Calculated properties

Within PBE, TiWO5 (I4mm) (on the lattice of HfWO5) (remark: doubtful) is found to have a m_h* (harmonic average over directions) of 1.486 mₑ.